Calculations on Ni3 Ti5 in P4/mmm with DFT-LDA yield a D(E) averaged from about 0.4 eV below to about 0.4 eV above EF of 1.097 states/eV per atom.
Calculations on magnesium at the indium position in In2 Ru1 in P4/mmm (1-in-16 replacement) with DFT (r2SCAN) yield a D(E) averaged from about 0.4 eV below to about 0.4 eV above EF of 0.449 states/eV per atom.
Calculations on zinc at the tin position in Sn1 Ti3 in Pm3̄m (1-in-8 replacement) with DFT (r2SCAN) yield a D(E) averaged from about 0.4 eV below to about 0.4 eV above EF of 1.321 states/eV per atom.
With r2SCAN+SOC, we obtain for yttrium at the calcium position in Ca2 Pd9 Sb4 in P3̄m1 (Y doping level: 25%) a D(E) averaged from about 0.4 eV below to about 0.4 eV above EF of 0.473 states/eV per atom.
With r2SCAN+SOC, we obtain for Au1 Hf1 In1 in I4/mmm a D(E) averaged from about 0.4 eV below to about 0.4 eV above EF of 0.293 states/eV per atom.
Calculations on niobium at the titanium position (3-fold site) in C2 Ti1 W1 in P31m (1-in-9 replacement) with r2SCAN+rVV10 yield a D(E) averaged from about 0.4 eV below to about 0.4 eV above EF of 0.416 states/eV per atom.
Calculations on Ag3 As8 Ba4 Cu4 Li1 in I4̄2m with MS0 yield a D(E) averaged from about 0.4 eV below to about 0.4 eV above EF of 0.374 states/eV per atom.
With SG4, we obtain for Cu1 Mg2 Y2 in C2/c a D(E) averaged from about 0.4 eV below to about 0.4 eV above EF of 0.886 states/eV per atom.